formula  system  method  remark  O 1s binding energy shift in the initial-state approximation, relative to the O mean in the pristine film [eV]  initial-state O 1s core-level binding energy shift relative to the same atom in the defect-free structure [eV]
amorphous InGaZnO₄ quenched at 3 K/ps  O atom (bonded to 1 In and 2 Zn; 3.78 Å from the defect) at interstitial H (charge -1; as a hydroxyl; nearest metals Ga at 2.4 Å, In at 2.7 Å, Ga at 2.7 Å, In at 2.9 Å and Ga at 3.2 Å)  DFT-r2SCAN  not checked against measurements; a learned potential made the glass; it may ionize in a larger cell; metals trap two of the electrons, and in HSE06 such forms are almost never as stable as charge +1; without the cell's charged background, about 0.2 eV higher per unit of positive charge; with the core hole its sign may differ  -0.58  -0.31